Computed values

With r2SCAN+D3(BJ), we obtain for a freestanding sheet of CdSbO2F (P2_1/m, #11) (1 layer thick) a VBM depth below vacuum of 6.35 eV.